Calculated properties

| Compound | Symmetry | Method | Depth of the Ce³⁺ 5d level below the conduction band minimum [eV] |
|---|---|---|---|
| K2Sr3Br8 | C2 | r2SCAN+U, at the excited state's structure | 1.85 |